First-principles data

| Formula | Method | Remark | Reaction energy at infinite separation of the adsorbed species [eV] |
|---|---|---|---|
| dissociation of adsorbed CHCH2CHC into adsorbed CCH2CHC and H on Ru(0001) | RPBE//rev-vdW-DF2 | not checked against measurements | -0.42 |